Computed values

Within r²SCAN + T-matrix and Boltzmann transport, vanadium at the carbon position in β-SiC (1×10²⁰ cm⁻³ defects in the +3 charge state, V displaced on relaxation into an interstitial–vacancy-like pair, without phonon–carrier scattering) (remark: this method missed its lab check on dopants that give free carriers; the defect's scattering is probably a little low; may not be converged in the phonon mesh) is found to have a lattice thermal conductivity reduction at 300 K of 65 % and an additional thermal resistivity at 300 K of 3.7 m K/kW.